{"compound": "a free-standing (110) film of 8 cation layers cut from polar orthorhombic (Pca21) ZrO2", "system": "polar axis c, with 3 × (O replaced by 2 F) on each face per 37 Å² cell", "method": "LDA on r²SCAN+rVV10 geometries", "remark": "not checked against measurements; it may have no barrier to the lower form; only metastable", "γ_surf (mean of both faces, relative to the crystal and free HF and H2O at 0 K) [J m⁻²]": -1.06, "formation energy relative to bulk monoclinic P21/c and gas-phase HF and H2O at 0 K [meV per cation]": -268.1, "unsigned vacuum potential jump ΔV_vac between opposite faces [eV]": 0.00}